Computed values

| formula | space group | system | method | E_form [eV] |
|---|---|---|---|---|
| ordered CaTe₀.₅S₀.₅ | R3̄m, no. 166 | neutral vacant sulfur site, S-rich chemical potentials | r²SCAN+rVV10 | 5.4 |
| Ni₁₃Pd₄Zn₂In₅N₄ | P4/mmm, no. 123 | neutral vacant nitrogen site, N-rich chemical potentials | r²SCAN | 0.5 |
| K2NaRuO5 | P31 | neutral O vacancy, O-rich | r²SCAN | 0.6 |
| Nb₁₀Co₂Pt₃ | Pmn2₁, no. 31 | neutral vacant cobalt site, Co-rich chemical potentials | r²SCAN | 2.2 |
| Mn5Co6Si | Immm | neutral Co vacancy, Co-rich | r²SCAN | 2.2 |
| Ag₄(SO₄)Te | P2₁3, no. 198 | neutral vacant silver site, Ag-rich chemical potentials | r²SCAN | 1.1 |
| TlSe-type TlInTe₂ | - | neutral vacant indium site, In-rich chemical potentials | r²SCAN | 3.0 |
| Cd3TeO6 | R-3 | neutral O vacancy, O-rich | r²SCAN | 2.9 |